First-principles data

a (001)-oriented NbNi2 surface (I4/mmm, tetragonal) (15.6 Å thick film) was studied in MS1 (remark: doubtful: the average over energy may be far from the value at the Fermi level itself, and can even change the other way), where its electronic DOS in a window of about ±0.2 eV centered on the Fermi energy equals 0.666 states/eV per atom. The (100) surface of Rh2CoSb (I4/mmm) (5.9 Å film) was studied in DFT (LDA) (remark: doubtful: it includes the strain energy of another functional's geometry), where its E_surf equals 2.13 J/m^2. a (100)-oriented AgCuF3 surface (Pnma, orthorhombic) (11.1 Å thick film) was studied in PBEsol+DMFT, where its highest long-lived on-site d-electron moment in the paramagnetic (PM) phase equals 0.964 μ_B and its largest equal-time local magnetic moment of any d shell equals 0.984 μ_B. Substitutional Ga on the Hg site (Ga_Hg) in Ag2HgSnSSe3 (Cm, monoclinic) (1 out of 4) was studied in DFT-HSE06, where its calculated largest spacing between adjacent energy levels near the Fermi level equals 0.266 eV and its calculated HOMO-LUMO gap equals 0.000 eV.